formula & space group & case & theory & formation energy [eV] \\
\hline
Hf2 N3 Ti2 & C2/m, no. 12 & neutral V$_\text{N}$, N-rich & DFT-r2SCAN & 3.94 \\
Al1 Cd1 Cu1 Te3 & I$\bar{4}$2d, no. 122 & neutral V$_\text{Cd}$, Cd-rich & r²SCAN+rVV10 & 1.73 \\
Cu1 S2 Sb1 & Pnma, no. 62 & neutral V$_\text{S}$, S-rich & DFT-r2SCAN & 1.70 \\
Li4 S8 Zr3 & P4$_{1}$32, no. 213 & neutral V$_\text{S}$, S-rich & DFT-r2SCAN & 3.88 \\